First-principles data

Formula & Symmetry & Case & Method & Result \\
\hline
2H-CuInO2 & P63/mmc & - & PET-OMat-S (machine-learned potential) & min. optical phonon freq. at Γ (imag. as negative) 41.48 cm⁻¹ \\
GaAlAs2 & Cm & +0.75% [100] uniaxial strain & HSE06@PBE & calculated band gap Eg 1.78 eV \\